Compound & Symmetry & Method & ΔHf [eV atom⁻¹] \\
\hline
tetragonal Hg2SeCl2 & No. 119 & r2SCAN & -0.53 \\
Sr2GaNbO6 & C2/m & r2SCAN+rVV10 & -3.05 \\
orthorhombic Cu2ZnBr2Cl2 & No. 42 & r2SCAN+D4 & -0.77 \\
cubic BaPbAlNbO6 & No. 216 & r2SCAN & -2.79 \\
Zr2TcRhSb2 & P-4m2 & r2SCAN & -0.68 \\
trigonal Li2RhN & No. 164 & r2SCAN & -0.31 \\
LiMg4Sb3 & R-3m & r2SCAN & -0.54 \\
triclinic Tl2Te3(PF6)2 & No. 1 & r2SCAN+rVV10 & -2.27 \\